With PBE0-D3(BJ)//ωB97X-D3(BJ), we obtain for the gas-phase ion-pair formation e⁻ + Co(acac)(CO) → Co(CO)⁺ + acac⁻ + e⁻ (acac: acetylacetonato) (remark: not checked against measurements) a thermochemical threshold energy at 0 K of 8.64 eV.